* monoclinic HfO2 in P21/c, Nb on Hf's site next to Zr on Hf's site, charge +1, atom: O with 1 Nb at 1.92 Å, 1 Hf at 2.13 Å and 1 Zr at 2.23 Å, 1.9 Å from the defect: DFT-r2SCAN ground-state Bader charge of O -1.22 e, change in O Bader charge relative to the perfect crystal 0.07 e
* low quartz (SiO2), complex of a Hf substitutional on Si and an O monovacancy, defect charge of +2: DFT-r2SCAN Bader charge of one O atom 2.4 Å from the defect center -1.38 e, net Bader charge of one oxygen atom located 2.7 Å from the center of the defect, for the lower-valued of 2 kinds of site there -1.60 e, Bader charge of one O atom 2.7 Å from the defect center (higher value of the 2 types at that distance) -1.40 e, Bader charge of one Si atom 2.9 Å from the defect center 3.21 e, Bader charge of one O atom 2.9 Å from the defect center -1.60 e, Bader charge of one O atom 3.0 Å from the defect center -1.39 e
* surface-hydroxylated (0001) α-Al2O3 (areal density of bridging OH = 15.3 nm⁻²), O atom (in C4H10O2Sb; bonded to C and Sb; accepting an H bond from O; one of 2 alike) of the adsorbed product of the step O-H* + Sb(OEt)3 → O-Sb(OEt)2* + EtOH, 0.73 nm⁻² coverage: r²SCAN on r²SCAN+rVV10 geometries (remark: the product may have lower forms) Bader charge on O in the ground state -1.22 e, initial-state ΔBE(O 1s) range across like atoms (max − min) 0.17 eV
* NiSi in Pnma, interstitial O atom, O at its preferred site, with 1 Si and 3 Ni in its coordination shell: DFT-r2SCAN net Bader charge of oxygen -1.43 e, Bader atomic volume of oxygen 9.7 Å^3